First-principles data

| Crystal | Space group | Case | expt. | Functional | Result |
|---|---|---|---|---|---|
| Cs2CoNiCl6 | P-3m1, #164 | - | - | MACE-MPA-0 (machine-learned potential) | G_VRH 7.03 GPa; Hill Young's modulus EH 18.33 GPa; largest normal-mode wavenumber at the simulation cell's Brillouin-zone center 254.1 cm^-1; ΔE_mix vs. P63/mmc CsNiCl3 and P63/mmc CsCoCl3 4.212 meV per atom |
| NaCl-type SrS(1 1 0) surface | - | 16.9 Å slab | bulk SrS (NaCl type, Fm-3m): smallest direct gap 4.83 eV (single crystal, 2 K, direct gap at X point) | HSE06@PBE | calculated smallest direct gap 3.167 eV |
| LiBiCl4 | C2/m, #12 | isolated sheet, number of layers: 1 | - | DFT (LDA) | cleavage energy 0.16 J m-2 |
| SrPd2As2(1 0 0) surface | I4/mmm, #139 | 8.7 Å slab | - | optB88-vdW | average DOS within approximately ±0.2 eV of the Fermi level 0.431 states/eV per atom |